DFT results

Q: What does r2SCAN+rVV10 give for NaPbErCl6 (P-31c)?
A: The CBM effective mass is 1.30 mₑ.